DFT results

According to DFT-PBEsol, Ag1 Al6 Sr1 (space group #123) has an electronic DOS in a window of about ±0.2 eV centered on the Fermi energy of 0.273 states/eV per atom, a Hill-averaged shear modulus GH of 34.27 GPa, an isotropic Young's modulus in the Voigt–Reuss–Hill (VRH) scheme of 87.86 GPa, a stiffness matrix element C11 of 111.4 GPa, a stiffness matrix element C12 of 22.52 GPa and a stiffness matrix element C13 of 59.16 GPa.
At the optB86b-vdW level, C4 Mo2 Si1 Ti1 (space group #156) shows an electronic DOS in a window of about ±0.2 eV centered on the Fermi energy of 0.450 states/eV per atom.
At the DFT-HSE06 level, Si1 Ta1 (space group #198) shows an electronic DOS in a window of about ±0.2 eV centered on the Fermi energy of 0.236 states/eV per atom.
According to GAM, Ru5 Si4 Ta1 (space group #123) (+1.5% isotropic strain within the (110) plane) has an electronic DOS in a window of about ±0.2 eV centered on the Fermi energy of 0.393 states/eV per atom and a mean in-plane stress σ∥ (positive = tensile) of 6.721 GPa.